Computed values

Crystal; Symmetry; Case; Theory; Specific surface energy [J/m2]
RhPt2Zn3; P4/mmm; (101) surface, 11.4 Å film; PET-OMat-S (machine-learned potential); 1.66